Calculated properties

formula; system; method; remark; result
solid Zn(C7H9N)2(C5H9OS)2 (C7H9N has SMILES Cc1cncc(C)c1, C5H9OS has SMILES CC(C)(C)C(=O)[S-]); molecular crystal, SG P1̄, 2 f.u./primitive cell, disordered structure treated as ordered; r2SCAN-D4//rev-vdW-DF2; the same calculation in rev-vdW-DF2 missed its lab check on differences between like compounds; "ΔE_sub (static, no vibrations) 175.9 kJ/mol; ΔH_subl at 298 K (est., static energy less 2RT) 171.0 kJ/mol; DFT-D4 dispersion term in the electronic sublimation energy 109.2 kJ/mol"
solid Y(C2H12B2N)3(thf) (C2H12B2N has SMILES [BH3-][N+]([BH3-])(C)C); molecular crystal, space group Pca21, 8 formula units per primitive cell; r2SCAN-D4//rev-vdW-DF2; the same calculation in rev-vdW-DF2 missed its lab check on differences between like compounds; "ΔE_sub (static, no vibrations) 115.6 kJ/mol; ΔH_subl at 298 K (est., static energy less 2RT) 110.6 kJ/mol; DFT-D4 dispersion term in the electronic sublimation energy 78.5 kJ/mol"
the sublimation Ga2(tBu)4(C2H4N)2(s) → Ga2(tBu)4(C2H4N)2(g) (C2H4N has SMILES [CH-]=NC); molecular crystal, space group P21/c, 2 formula units per primitive cell; rev-vdW-DF2; "this method missed its lab check on differences between like compounds; this functional's sublimation energies depend on the pseudopotentials"; "ΔE_sub (static, no vibrations) 132.9 kJ/mol; ΔH_subl at 298 K (est., static energy less 2RT) 128.0 kJ/mol; ΔE (crystal → unrelaxed gas-phase molecules) 134.8 kJ/mol; monomer relaxation energy E(optimized) − E(crystal geometry) -1.9 kJ/mol"
HgBr₂ crystal; molecular crystal, space group Cmc21, 2 formula units per primitive cell; r2SCAN+rVV10//rev-vdW-DF2; the same calculation in rev-vdW-DF2 missed its lab check on differences between like compounds; "ΔE_sub (static, no vibrations) 92.8 kJ/mol; subl. enthalpy (298 K) 89.2 kJ/mol"
solid Ru(C10H14)(acac)2 (C10H14 has SMILES CC1=CCC2C=CCC1C2); molecular crystal, space group P21/c, Z = 4 in the primitive cell; r2SCAN+rVV10//rev-vdW-DF2; the same calculation in rev-vdW-DF2 missed its lab check on differences between like compounds; "ΔE_sub (static, no vibrations) 138.8 kJ/mol; ΔH_subl at 298 K (est., static energy less 2RT) 133.9 kJ/mol"
solid Sn(C17H31N2)Cl (C17H31N2 has SMILES CCCCC(=NC1CCCCC1)[N-]C1CCCCC1); molecular crystal, space group Cmc21, 2 formula units per primitive cell; r2SCAN-D4//rev-vdW-DF2; the same calculation in rev-vdW-DF2 missed its lab check on differences between like compounds; "ΔE_sub (static, no vibrations) 124.4 kJ/mol; ΔH_subl at 298 K (est., static energy less 2RT) 119.4 kJ/mol; DFT-D4 dispersion term in the electronic sublimation energy 83.2 kJ/mol"
sublimation 1/2 Ga2(OSiMe3)2Cl4(s) → GaC3Cl2H9OSi(g); molecular solid, space group: P21/c, formula units per primitive cell: 2, packing: hypothetical, from the Al analog; r2SCAN+rVV10//rev-vdW-DF2; the same calculation in rev-vdW-DF2 missed its lab check on differences between like compounds; "ΔE_sub (static, no vibrations) 175.9 kJ/mol; subl. enthalpy (298 K) 170.7 kJ/mol"
the sublimation Cu(O2CtBu)(s) → Cu(O2CtBu)(g); chain structure, space group P-1, 10 formula units per primitive cell; r2SCAN-D4//rev-vdW-DF2; the same calculation in rev-vdW-DF2 missed its lab check on differences between like compounds; "ΔE_sub (static, no vibrations) 295.7 kJ/mol; ΔH_subl at 298 K (est., static energy less 2RT) 290.7 kJ/mol; DFT-D4 dispersion term in the electronic sublimation energy 36.6 kJ/mol"
solid Co(C6H10O)(C5H5) (C6H10O has SMILES C=CCOCC=C); molecular crystal, space group P21/c, Z = 4 in the primitive cell; PBE0-D4//rev-vdW-DF2; the same calculation in rev-vdW-DF2 missed its lab check on differences between like compounds; "ΔE_sub (static, no vibrations) 89.4 kJ/mol; ΔH_subl at 298 K (est., static energy less 2RT) 84.5 kJ/mol; DFT-D4 dispersion term in the electronic sublimation energy 90.1 kJ/mol"
solid Ga(C9H15N2)(Me)2 (C9H15N2 has SMILES CC(C)(C)NCc1ccc[n-]1); molecular crystal, space group P21/c, 4 formula units per primitive cell, hypothetical packing copied from the Al analogue; PBE0-D4//rev-vdW-DF2; the same calculation in rev-vdW-DF2 missed its lab check on differences between like compounds; "ΔE_sub (static, no vibrations) 112.9 kJ/mol; ΔH_subl at 298 K (est., static energy less 2RT) 107.9 kJ/mol; DFT-D4 dispersion term in the electronic sublimation energy 97.8 kJ/mol"
sublimation 1/2 Al2(NEt2)2(tBu)2H2(s) → AlC8H20N(g); molecular solid, space group: P21/c, formula units per primitive cell: 2, packing: hypothetical, from the Ga analog; r2SCAN-D4//rev-vdW-DF2; the same calculation in rev-vdW-DF2 missed its lab check on differences between like compounds; "ΔE_sub (static, no vibrations) 176.4 kJ/mol; ΔH_subl at 298 K (est., static energy less 2RT) 171.5 kJ/mol"
solid Gd(C11H20NO2)3 (C11H20NO2 has SMILES COCCN=C(C)C=C([O-])C(C)(C)C); molecular crystal, space group P21/c, Z = 4 in the primitive cell; r2SCAN-D4//rev-vdW-DF2; the same calculation in rev-vdW-DF2 missed its lab check on differences between like compounds; "ΔE_sub (static, no vibrations) 157.3 kJ/mol; ΔH_subl at 298 K (est., static energy less 2RT) 152.3 kJ/mol; DFT-D4 dispersion term in the electronic sublimation energy 115.4 kJ/mol"